Q: What does HSE06 give for a neutral N vacancy (site 2 of 4) in ZrTi2N3 (P-3m1) (48-atom cell, from the pure elements) (remark: doubtful: it includes the strain energy of another functional's geometry)?
A: The formation energy is 2.6 eV.

Task: estimate the LDA result for the mercuric selenide (100) surface (Pmmn) (6.5 Å film).
Answer: ionization potential 5.7 eV
Measurements on HgSe (F-43m) find an ionisation energy of 5.8 eV (photoelectric threshold).

Q: What does HSE06 give for the TiPd5Cu2 (100) surface (I4/mmm) (5.9 Å film)?
A: The density of states within about 0.2 eV of the Fermi level is 0.359 states/eV per atom.

Q: What does MACE-MPA-0 (machine-learned potential) give for NaBaSr3Ta3O12 (R-3m)?
A: The formation energy is -3.0 eV per atom.

Task: estimate the HISS result for caesium selenide (Fdd2).
Answer: calculated band gap 3.1 eV

Q: What does MACE-MPA-0 (machine-learned potential) give for the VFeGa (110) surface (I4mm) (14.1 Å film)?
A: The surface energy is 1.8 J/m².

Q: What does rVV10 give for a sheet of HfZrSe3Te (C2/m) (1 layer) (remark: doubtful: differences from other cells or methods may come from unequal k-meshes, smearings or other settings)?
A: The cleavage energy is 0.4 J/m².

Q: What does r2SCAN give for a C_i^× center in Hf4Nb2C3N3 (P2/m) (24-atom cell)?
A: The largest shift of a host atom is 0.293 Å.

Task: estimate the HSE06 result for the (101) surface of Hf4MoGe3 (I4/mcm) (4.7 Å film).
Answer: work function 3.9 eV

Task: estimate the HSE06 result for the AcZnAsO (100) surface (P4/nmm) (4.1 Å film).
Answer: surface energy 0.8 J/m²

Task: estimate the PBEsol result for Sc6PtSe2 (P-62m).
Answer: volume 20 Å³ per atom

Task: estimate the PBEsol result for a V_F^× center (5-fold site) in Cs2MoF5 (P4/mmm) (32-atom cell).
Answer: net spin moment of the cell 1 μB and largest spin moment on one atom 2.741 μB

Q: What does WC give for the Heusler ScPd2In (110) surface (4.6 Å film)?
A: The density of states within about 0.2 eV of the Fermi level is 0.516 states/eV per atom.

Task: estimate the r2SCAN result for a (100) film of Ca2Pd2Bi (about 8 Å thick (on the ordered crystal's own axes), with Sr for the outermost Ca).
Answer: work function 2.4 eV

Q: What does WC give for the (100) surface of Cd2Zn3S3Se2 (Imm2) (7.9 Å film)?
A: The calculated smallest direct gap is 1.983 eV.

Q: What does MACE-MPA-0 (machine-learned potential) give for a V_Mn^× center (site 3 of 4) in Hf3NbMn8 (R3m) (36-atom cell, from the pure elements)?
A: The formation energy is 2.7 eV.

Task: estimate the r2SCAN result for C substituting for N in MnN4H8Cl2 (C2/m) (1 in 12).
Answer: net spin moment of the cell 14 μB and largest spin moment on one atom 4.436 μB

Q: What does MACE-MPA-0 (machine-learned potential) give for an As_O center (site 1 of 2) in strontium aluminum niobate (I4/m) (1 in 24)?
A: The substitution energy is 8.1 eV.

Q: What does HSE06 give for a (0001) film of VCo3 (about 14 Å thick, with Ni for the outermost Co)?
A: The calculated band gap is 0.0 eV.

Task: estimate the r2SCAN result for WPd12 (Im-3).
Answer: lattice constant a 7.386 Å, density 12.04 g/cm³, mean distance to the nearest neighbour 2.643 Å and shortest distance between two atoms 2.643 Å

Task: estimate the HSE06 result for the CsAu2P (010) surface (Cmcm) (14.4 Å film).
Answer: surface energy 0.2 J/m²

Task: estimate the r2SCAN+SOC result for the (100) surface of Hf2Nb2CN2 (Imm2) (11.0 Å film).
Answer: density of states within about 0.2 eV of the Fermi level 0.416 states/eV per atom

Task: estimate the r2SCAN result for the quartz-type germanium oxide (10-11) surface (10.3 Å film).
Answer: electron affinity 6.4 eV

Q: What does r2SCAN give for a Si_C center in Lu3TlC (Pm-3m) (1 in 8)?
A: The lattice constant a is 4.805 Å, the mean distance from the doped site to its 6 nearest neighbours is 2.551 Å and the change in volume per atom is 3.520 %.